{"compound": "slab model of the tetragonal ZrO₂ (001) surface (P42/nmc, free-standing, 6 cation layers)", "system": "indexed on a 3.6 × 3.6 × 5.2 Å cell, in-plane lattice relaxed, with areas as cut, bare", "method": "r2SCAN+rVV10", "remark": "not checked against measurements; the film left that phase as it relaxed, and what it became depends on the search", "average bond distance in metal layer 1 counting inward from the surface (mean of top and bottom) [Å]": 2.074, "average bond distance in metal layer 2 counting inward from the surface (mean of top and bottom) [Å]": 2.126, "average bond distance in metal layer 3 counting inward from the surface (mean of top and bottom) [Å]": 2.139}
{"compound": "isolated slab with 7 metal-atom layers built from bulk P21/c HfO₂ in the (011) orientation", "system": "bare", "method": "r2SCAN+rVV10", "remark": "not checked against measurements", "mean bond length in cation plane 1 from the higher-E_vac surface [Å]": 2.049, "mean bond length in cation plane 2 from the higher-E_vac surface [Å]": 2.106, "mean bond length in cation plane 3 from the higher-E_vac surface [Å]": 2.126, "mean bond length in cation plane 4 from the higher-E_vac surface [Å]": 2.128, "mean bond length in cation plane 5 from the higher-E_vac surface [Å]": 2.123, "mean bond length in cation plane 6 from the higher-E_vac surface [Å]": 2.119}
{"compound": "polar o-phase (Pca21) Hf₀.₅Zr₀.₅O₂ (100) film with 4 layers of metal ions and vacuum on both sides", "system": "polar axis c, Hf and Zr in alternate planes, with 2 × (O replaced by 2 F) on each face per 26 Å² cell", "method": "r2SCAN+rVV10", "remark": "not checked against measurements", "avg. bond length (cation layer no. 1 from the +P surface) [Å]": 2.090, "avg. bond length (cation layer no. 2 from the +P surface) [Å]": 2.143, "avg. bond length (cation layer no. 3 from the +P surface) [Å]": 2.143, "avg. bond length (cation layer no. 4 from the +P surface) [Å]": 2.085}